First-principles data

According to PBEsol+U, N substituting for O (site 2 of 2) in Al1 O6 Sc2 V1 (R3) (N doping level: 16.7%) (remark: doubtful) has a calculated largest eigenvalue gap in the neighborhood of the Fermi level of 1.478 eV.
According to vdW-DF-cx, Ag1 Al1 Li1 Sc1 Se4 (I-4) has an elastic stiffness constant C44 of 11.55 GPa, a maximum zone-centre phonon frequency ω_max of the modelled cell of 356.1 cm⁻¹, a Poisson's ratio (Voigt–Reuss–Hill average) of 0.401, a polycrystalline longitudinal elastic wave velocity v_l of 3.621 km/s, a speed of sound (shear waves, polycrystal) of 1.473 km/s and a Debye temperature (elastic) of 169.0 K.
At the PBEsol level, copper aluminium diselenide (R3m) shows a density of states within about 0.4 eV of the Fermi energy of 0.117 states/eV per atom.
At the PBEsol level, a slab cut parallel to the (001) plane of In1 Ti3 (~10 Å slab cut parallel to {10-10} of the hexagonal parent structure, with Tl occupying the outermost In sites) shows a density of states within about 0.2 eV of the Fermi energy of 1.121 states/eV per atom.
At the HSE06+D3 level, a sheet of MgMoF6 (C2/m) (1 layer) shows a largest on-site spin moment of 1.743 μB.
According to r2SCAN, a neutral Ni-site vacancy in Ni4 P2 Ta1 (P4_2/mnm) (28 atoms per supercell, pure elements as reference) has a formation energy of 0.74 eV.
According to HSE06, the (010) surface plane of ordered Cs0.2Rb0.8Br (Immm) (thickness t = 10.4 Å) has a calculated electronic band gap of 5.31 eV.
According to PET-MAD-S 1.6 (machine-learned potential), the (001) surface plane of Ir1 Pt1 (I4_1/amd) (thickness t = 11.6 Å) has a γ_surf of 2.47 J/m^2.